Simulation summary

crystal & theory & result \\
\hline
Ca₃BiN(110) covered by Ca₃SnO(110) & r2SCAN+rVV10 with HSE06 band edges & valence band offset of Ca₃SnO with respect to Ca₃BiN 0.361 eV; conduction band offset of Ca₃SnO with respect to Ca₃BiN -0.107 eV \\
Sr₂PdO₃(001) covered by LaOBr(001) & r2SCAN+rVV10 with HSE06 band edges & valence band offset of LaOBr with respect to Sr₂PdO₃ -3.54 eV; conduction band offset of LaOBr with respect to Sr₂PdO₃ -0.543 eV \\
F-43m ZnSe(110) on P213 OsSi(110) & r2SCAN+rVV10 with HSE06 band edges & valence band offset of ZnSe with respect to OsSi -1.23 eV; conduction band offset of ZnSe with respect to OsSi 0.322 eV \\
WS₂(0001) covered by hexagonal MoTe₂(0001), fit 2 & r2SCAN+rVV10 with HSE06 band edges & valence band offset of MoTe₂ with respect to WS₂ 0.212 eV; conduction band offset of MoTe₂ with respect to WS₂ -0.0834 eV \\
NbFeSb(110) covered by TiPtSn(110) & r2SCAN+rVV10 with HSE06 band edges & valence band offset of TiPtSn with respect to NbFeSb 0.445 eV; conduction band offset of TiPtSn with respect to NbFeSb 0.395 eV \\
cubic HfO₂(111) covered by BP(110) & r2SCAN+rVV10 with HSE06 band edges & valence band offset of BP with respect to HfO₂ 3.44 eV; conduction band offset of BP with respect to HfO₂ -0.0385 eV \\
GaAs(100) covered by MgMoN₂(10-12), fit 2 & r2SCAN+rVV10 with HSE06 band edges & valence band offset of MgMoN₂ with respect to GaAs 0.330 eV; conduction band offset of MgMoN₂ with respect to GaAs 0.303 eV \\
Ga₂Te₅(101) covered by BaNb₂O₆(010) & r2SCAN+rVV10 with HSE06 band edges & valence band offset of BaNb₂O₆ with respect to Ga₂Te₅ -3.70 eV; conduction band offset of BaNb₂O₆ with respect to Ga₂Te₅ -0.854 eV \\